First-principles data

Task: estimate the HSE06 on r²SCAN geometries result for an O atom (bonded to 2 In and 2 Zn at 1.94 to 2.17 Å) in reduced-density amorphous InGaZnO4 (ρ = 5.24 g cm⁻³) (defect-free, quenched sample 3) (remark: such values missed their lab check; a learned potential made the glass).
Answer: oxygen-17 quadrupolar coupling C_Q 1.94 MHz